[DFT-PBEsol] Pb2CdSnSe4 in Cmmm: theoretical bandgap energy = 0.00 eV
[r²SCAN+rVV10] SnBi4S7 in Cm: theoretical bandgap energy = 0.57 eV
[DFT-PBEsol] SrN in C2/m, +2.25% shear deformation between [100] and [010]: theoretical bandgap energy = 0.00 eV
[DFT-PBEsol] Li3N in Pm-3m: theoretical bandgap energy = 0.82 eV [measured: Li3N (P6/mmm): band gap = 2.2 eV (300 K)]